Calculated properties

Compound	Symmetry	Case	Functional	Calculated bandgap energy [eV]
(100) PdCo3 surface	I4/mmm, no. 139	7.2 Å film	HISS	0.00
(11-20) ordered LiNbSe1.5S0.5 surface	P3m1, no. 156	5.2 Å film	HISS	0.87
Mo2MgCaO8	P2, no. 3	-	r²SCAN	3.08
Y4Os2Ni2SiGe7	Cm	-	HSEsol	0.00
Al2Mg2Se3Te2	P-3m1, no. 164	ultrathin sheet, 2 layers	PBEsol+D3(BJ)	1.71
(11-20) Ga2BP3 surface	P3m1, no. 156	7.3 Å film	HSE	1.62
AgRh2Si	P4/mmm, no. 123	-	SCAN+rVV10	0.00
(100) HfNi2Ge2 surface	I4/mmm, no. 139	3.8 Å film	r²SCAN+rVV10	0.00
CdSbAsO5	P-1, no. 2	-	HSE	3.69
(010) CsCNSe surface	Pnma, no. 62	12.7 Å film	HSE12	5.00
half-Heusler PtYbSb	-	-	GGA-PBEsol	0.00
(001) HfAs surface	Cmcm, no. 63	10.9 Å film	optB86b-vdW	0.00
NbVSb4	Cm	-	HSE	0.00
rutile-type PdF2	P42/mnm	(001) surface, 3.5 Å film	WC	0.00
YNiP2	I-4m2	(100) surface, 7.5 Å film	HSE	0.00
CuPd2La2	Immm, no. 71	-	HSE	0.00